Computed values

According to r2SCAN meta-GGA, Br bound to the Si vacancy in Ti₅Si₃ in #193 (Br adjacent to 9 Ti and 2 Si) (remark: not checked against measurements) has a binding energy of interstitial Br to the vacancy (positive if they attract, without zero-point energy) of 2.00 eV and a binding energy of interstitial Br to the vacancy (positive if they attract, with zero-point energy) of 2.01 eV.